| formula | space group | case | method | specific surface energy [J/m²] |
|---|---|---|---|---|
| (010) FePt3Ga surface | C2/c, #15 | 14.5 Å film | r²SCAN | 1.9 |
| (10-10) La3CoGa3Ge2 surface | P-62m, #189 | 18.6 Å film | r²SCAN | 0.9 |